Calculated properties

formula & case & method & Hf-H internuclear distance across the new bond in the optimized product structure [Å] \\
\hline
hydroxylated α-cristobalite SiO₂(101) with 4.9 single silanols per nm² & reaction O-Hf(MeCp)2(OMe)* → O-HfH(MeCp)2* + H2C=O (β-hydride elimination; following O-H* + Hf(MeCp)2Me(OMe) → O-Hf(MeCp)2(OMe)* + CH4; the grafted Hf is bonded to one O of the surface), in-plane supercell area 1.63 nm² & r2SCAN+rVV10 & 1.87 \\